Calculated properties

crystal, space group, system, functional, remark, electron affinity (EA) [eV]
triclinic CoSb₂O₃Br₂, "P-1, no. 2", "atomically thin sheet, layer number N = 1", rVV10, not the ground state, 4.5
trigonal AlGaN₂, "P3m1, no. 156", "(11-20) surface plane, film thickness 7.9 Å", r²SCAN, -, 3.3
monoclinic YInI₆, "C2, no. 5", "atomically thin sheet, layer number N = 1", LDA, -, 5.0
In2Ga2Se3Te, Pm, "sheet, 2 layers", r2SCAN+D3(BJ), doubtful, 4.4
cubic AgAt, "F-43m, no. 216", "(110) surface plane, film thickness 7.0 Å", optB86b-vdW, -, 4.0
RhNiP, P4/nmm, "(100) surface, 5.2 Å film", PBEsol, -, 5.0
La3CuO6, -, "(110) film, about 10 Å thick (on the ordered crystal's own axes), with S for the outermost O", OFR2, -, 5.0
monoclinic In₄AlP₂As₃, "Cm, no. 8", "(010) surface plane, film thickness 8.4 Å", rMS-RPBEl, -, 3.7
Al2B4N5P, R3, "sheet, 1 layer", rev-vdW-DF2, doubtful, 3.8
tetragonal NbAsO₅, "P4/n, no. 85", "(100) surface plane, film thickness 13.2 Å", MS0, -, 5.1
orthorhombic SnGeTe₂, "Fdd2, no. 43", "(100) surface plane, film thickness 19.4 Å", PBEsol, -, 4.3
PbPo, Fm-3m, "(110) surface, 9.3 Å film", PBEsol, -, 4.1
SrHN, I4mm, "(110) surface, 7.9 Å film", HSE06, -, 1.1
monoclinic SrTcO₃, "C2/m, no. 12", "(001) surface plane, film thickness 8.2 Å", r²SCAN, -, 3.8
orthorhombic NaAgN₂O₄, "Fdd2, no. 43", "(100) surface plane, film thickness 9.6 Å", HSE06, -, 2.8
rhombohedral Hf₃TiS₈, "R-3m, no. 166", "atomically thin sheet, layer number N = 1", r2SCAN+D3(BJ), -, 5.5
monoclinic Ni₂Ge₃O₈, "C2/m, no. 12", "(110) surface plane, film thickness 4.9 Å", r2SCAN+rVV10, -, 4.9
monoclinic SrSeO₃, "P2₁/m, no. 11", "(100) surface plane, film thickness 12.6 Å", LDA, -, 1.6
monoclinic Pd₂GeO₆, "C2/m, no. 12", "atomically thin sheet, 3 monolayers", HSE06+D3(BJ), -, 6.3
monoclinic K₄ThO₄, "C2/m, no. 12", "(010) surface plane, film thickness 5.6 Å", r2SCAN+D3(BJ), -, 1.4
hexagonal CsY₂TlSe₄, "P-6m2, no. 187", "(11-20) surface plane, film thickness 4.1 Å", optPBE-vdW, -, 2.9
orthorhombic Hg₃Zn₂Te₅, "Imm2, no. 44", "(100) surface plane, film thickness 4.5 Å", r2SCAN+D4, -, 3.5
MgZn2SSe2, P3m1, "(11-20) surface, 8.0 Å film", HSEsol, -, 3.4
K2CdSbH, P21/m, "(010) surface, 9.6 Å film", mBEEF, -, 2.0
monoclinic BeTlCl₃, "C2/m, no. 12", "(110) surface plane, film thickness 13.6 Å", r2SCAN+rVV10, -, 2.5
orthorhombic In₅PAs₄, "Imm2, no. 44", "(100) surface plane, film thickness 8.5 Å", r2SCAN+D3(BJ), -, 3.9
ZrRhAs, F-43m, "(110) surface, 8.5 Å film", HLE17, -, 4.1
monoclinic In₃GaSe₃S, "Pm, no. 6", "atomically thin sheet, layer number N = 1", r2SCAN+D3(BJ), doubtful, 4.1
Ga2AsSb, I-42d, "(110) surface, 6.3 Å film", TASK, -, 4.3
orthorhombic Cd₃Se₂Te, "Imm2, no. 44", "(100) surface plane, film thickness 13.2 Å", LDA, -, 4.7
SrGeF, -, "(11-20)-oriented film, about 8 Å thick, orientation given in the ordered crystal's axes, with tin in place of the outermost germanium", BLYP, -, 2.6
monoclinic TlHCl₂, "P2₁/m, no. 11", "atomically thin sheet, 3 monolayers", HSE06, -, 3.1